First-principles data

We ran r²SCAN on an isolated 0.87 nm thick (111) slab of TiSi2 (titanium disilicide) in Fddd (a<b<c axis convention, 14 atomic layers, both sides ending in Si with the cut 0.28 Å above the next Si layer, ordered layer of adsorbed F (4.4 atoms/nm²) on the top surface) (remark: not checked against measurements; for the clean film: partly reconstructed from the ideal cut) and found that its surface binding energy per adsorbed F atom with respect to ½ F2 (negative if favourable, not ZPE-corrected) is -4.08 eV. When an isolated 1.19 nm thick (101) slab of MoSi2 (molybdenum disilicide) in I4/mmm (atomic layers: 12, termination: Si on Mo (both surfaces), as-cut outer layer spacing: 0.99 Å, adsorbate: F (ordered, top surface), coverage: 7.4 atoms/nm²) is calculated with RPBE on rescaled r2SCAN geometries (remark: not checked against measurements), the surface binding energy per adsorbed F atom with respect to ½ F2 (negative if favourable, not ZPE-corrected) is -3.73 eV.